Compound & Symmetry & Functional & Volume [Å³ per atom] \\
\hline
Rb2HfCl4Br2 & I4/mmm & r²SCAN0 & 30.7 \\